orthorhombic Ge6Y5 (Cmmm, No. 65), Ga_{Ge} (9-fold site), 16.7% Ga; mBEEF; density of states N(E) averaged over approximately EF ± 0.4 eV: 0.494 states/eV per atom
orthorhombic MoP2 (Cmc2_1, No. 36); r²SCAN+rVV10; density of states N(E) averaged over approximately EF ± 0.4 eV: 0.159 states/eV per atom
monoclinic As4Ni3PdZr3 (Pm, No. 6), neutral v_{As} (next to 2 Ni, 2 Pd and 3 Zr), 33-atom cell; TM; density of states N(E) averaged over approximately EF ± 0.4 eV: 0.485 states/eV per atom
orthorhombic BiCu3S4 (Pmn2_1, No. 31); HISS; density of states N(E) averaged over approximately EF ± 0.4 eV: 0.416 states/eV per atom
BaAg3Te3 (R-3), neutral Ag vacancy, 28-atom cell; HSE06 hybrid DFT; density of states N(E) averaged over approximately EF ± 0.4 eV: 0.601 states/eV per atom
tetragonal CuRu2Ti3 (P4/mmm, No. 123), Mn_{Cu}, 1 in 4; r2SCAN meta-GGA; density of states N(E) averaged over approximately EF ± 0.4 eV: 0.567 states/eV per atom
TiCr2 (Fd-3m), Ir substituting for Cr, 1 in 16; MS-B86bl; density of states N(E) averaged over approximately EF ± 0.4 eV: 0.666 states/eV per atom
monoclinic AgF4Pd (P2_1/c, No. 14); r²SCAN+SOC (remark: doubtful: a missing or small moment may come from starting with too little spin, or none); density of states N(E) averaged over approximately EF ± 0.4 eV: 0.351 states/eV per atom
tetragonal Ag4CaPd2 (I4/mmm, No. 139), neutral Ag_{i}, 28-atom cell; HISS; density of states N(E) averaged over approximately EF ± 0.4 eV: 0.251 states/eV per atom
hexagonal ordered Hf0.5Ti1.5C (P6_3/mmc, No. 194); DFT (PBEsol); density of states N(E) averaged over approximately EF ± 0.4 eV: 0.619 states/eV per atom
Nb (Im-3m), Ba substituting for Nb, 12.5% Ba; HSE06 hybrid DFT; density of states N(E) averaged over approximately EF ± 0.4 eV: 0.964 states/eV per atom
tetragonal Co2HfSi2 (I4/mmm, No. 139), Zr_{Hf}, 1 in 5; DFT (PBEsol); density of states N(E) averaged over approximately EF ± 0.4 eV: 0.553 states/eV per atom
orthorhombic Cr2MnTa3 (Cmmm, No. 65); r2SCAN meta-GGA; density of states N(E) averaged over approximately EF ± 0.4 eV: 0.810 states/eV per atom; E_mix (ref. Cr5Mn and Ta5Mn, both Cmmm): -125.2 meV atom⁻¹
MoSi2-type AlCr2, Mo_{Cr}, 5.56% Mo; MS0; density of states N(E) averaged over approximately EF ± 0.4 eV: 0.637 states/eV per atom
MnCu4In (P63mc), neutral Mn-on-In antisite, 36-atom cell; DFT (PBEsol); density of states N(E) averaged over approximately EF ± 0.4 eV: 0.468 states/eV per atom; spin polarisation of the electronic states near the Fermi level: -21.65 %; net μ_spin per cell: 28.41 μB; largest atomic spin magnetic moment: 3.933 μB
tetragonal AuMg4Sc5 (P4/mmm, No. 123), neutral v_{Au}, 40-atom cell; r²SCAN+SOC; density of states N(E) averaged over approximately EF ± 0.4 eV: 0.941 states/eV per atom